Calculated properties

SCAN+rVV10 gives Zr2VSi2 (P4/mbm, #127) a density of states within about 0.2 eV of the Fermi level of 0.514 states/eV per atom.
PBEsol gives AlV3C2N2 (P-6m2, #187) a density of states within about 0.2 eV of the Fermi level of 0.599 states/eV per atom, a spin polarisation near the Fermi level of -1.15 % and a largest spin moment on one atom of 0.243 μB.
PBEsol gives YTi2As3 (I4/mmm, #139) a density of states within about 0.2 eV of the Fermi level of 0.712 states/eV per atom.
PBEsol gives ZrHf2Al4 (I4/mmm) a density of states within about 0.2 eV of the Fermi level of 0.587 states/eV per atom.
MS-B86bl gives ZnNi5 (R32, #155) a density of states within about 0.2 eV of the Fermi level of 1.151 states/eV per atom, a spin polarisation near the Fermi level of -65.13 % and a largest spin moment on one atom of 0.570 μB.
HISS gives Ta5Al (C2/m, #12) a density of states within about 0.2 eV of the Fermi level of 0.482 states/eV per atom.
PBEsol predicts that SmB5C (P4mm, #99) (+1% biaxial strain in the (001) plane, other dimensions held) has a density of states within about 0.2 eV of the Fermi level of 1.433 states/eV per atom, a spin polarisation near the Fermi level of 91.40 %, a largest spin moment on one atom of 5.510 μB, an energy relative to the unstrained cell of 2.742 meV/atom and a mean in-plane stress, positive in tension of 4.683 GPa.
WC predicts that Hf4O (Pm-3m, #221) has a density of states within about 0.2 eV of the Fermi level of 0.725 states/eV per atom.
AM05 predicts that D019 Ti3In (P6_3/mmc, #194) (+1% uniaxial strain along [1-100], other dimensions held) has a density of states within about 0.2 eV of the Fermi level of 1.001 states/eV per atom.
MVS gives α-Fe a density of states within about 0.2 eV of the Fermi level of 0.619 states/eV per atom, a mean Fermi velocity of 5.051 10⁵ m/s, a spin polarisation near the Fermi level of -63.02 % and a largest spin moment on one atom of 2.677 μB. Experiment gives it an ordered moment of 2.175 μB (α, for Fe, 300 K, spin moment).
v2-sregTM predicts that Sr2Au4AgSn3 (P-4m2, #115) (+2% biaxial strain in the (001) plane) has a density of states within about 0.2 eV of the Fermi level of 0.354 states/eV per atom.
r²SCAN+SOC gives Au5Si3 (P4/mmm, #123) a density of states within about 0.2 eV of the Fermi level of 0.286 states/eV per atom.
r²SCAN+rVV10 predicts that TiMnTe4 (C2/m, #12) (at 6 GPa) has a density of states within about 0.2 eV of the Fermi level of 0.378 states/eV per atom, a spin polarisation near the Fermi level of 51.57 % and a largest spin moment on one atom of 3.555 μB.
TASK gives Al3Mo2Cu (P4/mmm, #123) a density of states within about 0.2 eV of the Fermi level of 0.442 states/eV per atom.
r²SCAN-L gives Zr4Co4AlSn (C2/m, #12) a density of states within about 0.2 eV of the Fermi level of 1.022 states/eV per atom.
r2SCAN predicts that HfCuSn (P6_3/mmc, #194) has a density of states within about 0.2 eV of the Fermi level of 0.324 states/eV per atom.
rMS-RPBEl predicts that WMn2In (P4/mmm, #123) has a density of states within about 0.2 eV of the Fermi level of 0.650 states/eV per atom, a mean Fermi velocity of 2.967 10⁵ m/s, a spin polarisation near the Fermi level of 15.42 % and a largest spin moment on one atom of 3.070 μB.
r²SCAN+D3(BJ)-ATM predicts that Sc3Ru2Ga (P4/mmm, #123) (+2% biaxial strain in the (001) plane, other dimensions held) has a density of states within about 0.2 eV of the Fermi level of 0.462 states/eV per atom, an energy relative to the unstrained cell of 12.29 meV/atom and a mean in-plane stress, positive in tension of 5.514 GPa.
r2SCAN predicts that Mn6Si3Ge (R3m, #160) has a density of states within about 0.2 eV of the Fermi level of 0.573 states/eV per atom, a spin polarisation near the Fermi level of -1.02 % and a largest spin moment on one atom of 1.936 μB.
TASK predicts that Zr3Co2In3 (P-62m) has a density of states within about 0.2 eV of the Fermi level of 0.469 states/eV per atom.
optPBE-vdW gives TiNbN2 (R-3m, #166) (on the lattice of TiVN2) a density of states within about 0.2 eV of the Fermi level of 0.387 states/eV per atom and a mean Fermi velocity of 7.671 10⁵ m/s.
HSE06 gives TaW2 (Fd-3m, #227) a density of states within about 0.2 eV of the Fermi level of 0.507 states/eV per atom.
TM gives Fe3CoPt2 (P2/m, #10) (-3.6% biaxial strain in the (010) plane) a density of states within about 0.2 eV of the Fermi level of 0.509 states/eV per atom, a spin polarisation near the Fermi level of -43.33 % and a largest spin moment on one atom of 2.849 μB.
r²SCAN+SOC gives KRhBr6 (R-3) (remark: doubtful: a missing or small moment may come from starting with too little spin, or none) a density of states within about 0.2 eV of the Fermi level of 1.012 states/eV per atom.
r²SCAN+D3(BJ) predicts that TiSe2 (R-3m, #166) (+2.4% biaxial strain in the (0001) plane) (remark: doubtful: the average over energy may be far from the value at the Fermi level itself, and can even change the other way) has a density of states within about 0.2 eV of the Fermi level of 0.168 states/eV per atom.
N12-SX predicts that Zr2MnZn (P4/mmm, #123) has a density of states within about 0.2 eV of the Fermi level of 0.561 states/eV per atom and a mean Fermi velocity of 4.821 10⁵ m/s.
PBEsol predicts that CsEuTe2 (P6_3/mmc, #194) (+2.4% uniaxial strain along [0001], other dimensions held) has a density of states within about 0.2 eV of the Fermi level of 1.383 states/eV per atom, a spin polarisation near the Fermi level of 81.73 %, a largest spin moment on one atom of 6.358 μB, an energy relative to the unstrained cell of 2.799 meV/atom and a uniaxial stress, positive in tension of 0.969 GPa.
r2SCAN gives Mo2W7 (P-3m1, #164) a density of states within about 0.2 eV of the Fermi level of 0.433 states/eV per atom.
r²SCAN+SOC predicts that Pd2AuSn (P4/mmm, #123) has a density of states within about 0.2 eV of the Fermi level of 0.624 states/eV per atom.
LAK gives TiRu2MoN4 (P-3m1, #164) a density of states within about 0.2 eV of the Fermi level of 0.862 states/eV per atom.
LDA (VWN) gives UFe2Si2 (I4/mmm) (+0.75% biaxial strain in the (001) plane) a density of states within about 0.2 eV of the Fermi level of 0.900 states/eV per atom and a largest spin moment on one atom of 0.000 μB.
BEEF-vdW gives VMo2Se6 (P-31m, #162) a density of states within about 0.2 eV of the Fermi level of 0.349 states/eV per atom.